HSE06 run on C vacancy with added H near the interface of nitrided SiO2 on the polar faces of 4H-SiC, 3.8 Å into 4H-SiC from interface 1, Si face (0001) of 4H-SiC against nitrided SiO2 (remark: one site in one model; this method missed its lab check) finished: +3/+1 trap level above the valence band edge of 4H-SiC = 0.70 eV, +1/0 trap level above the valence band edge of 4H-SiC = 1.89 eV
HSE06 run on Si vacancy near the interface of an Al2O3 layer on 4H-SiC(0001), 3.3 Å into 4H-SiC from interface 1 (Si face, (0001), 4H-SiC/Al2O3), site bonded to 4 C (remark: one site in one model; one charge is only metastable; this method missed its lab check) finished: -3/-4 trap level above the valence band edge of 4H-SiC = 3.27 eV, EC − E(-3/-4) for 4H-SiC = -0.14 eV, E(-3/-4) − EV, with EV of amorphous Al2O3 = 4.82 eV, (-3/-4) charge transition level below the CBM of amorphous Al2O3 = 0.62 eV